DFT results

an extra Ir atom in amorphous TiO2, charge +3, mean over cells by DFT (r2SCAN) (remark: a learned potential made the glass) => Q_Bader(Ir) at the saddle point of the migration path 1.34 e, net spin moment at the migration saddle point 0.0 μ_B, distance from Ir to its nearest atom at the transition state of migration 1.87 Å, host strain energy at the saddle point of the hop 5.89 eV
Ir(111) with a quarter monolayer of O adsorbed at fcc hollows in a (2×2) pattern, surface Ir atom (bonded to O and 9 Ir, and to Br of the adsorbate; 1.1 Å below the adsorbate-free surface's top heavy atom; one of 3 alike) beside reacted SiBr4 (split into Br2Si (on Ir and O) and 2 × Br (on Ir)), coverage = 0.98/nm2 by r2SCAN on r2SCAN+rVV10 geometries (remark: other products may be lower) => atoms-in-molecules (AIM) charge on Ir in the ground state 0.26 e, final-state Bader charge of Ir, including the core-hole charge 0.09 e, spread of initial-state Ir 4f7/2 binding-energy shifts over like sites (maximum minus minimum) 0.16 eV
elemental tantalum [P4₂/mnm], interstitial iridium diffusion by DFT (r2SCAN) => Q_B(Ir, TS) from Bader charge analysis -1.99 e, μ(Ir) at the transition state 0 μ_B, defect relaxation volume in the saddle-point configuration 22.1 Å^3, minimum Ir-Ta distance at the transition state 2.44 Å
Ta₄N₃ [I4/mmm], iridium interstitial defect (Irᵢ), defect rock salt, vacancies ordered by DFT (r2SCAN) => partial charge on iridium from Bader analysis -1.58 e, atomic magnetic moment of iridium 0 μ_B, defect relaxation volume 18.2 Å^3, nearest Ir–Ta separation 2.34 Å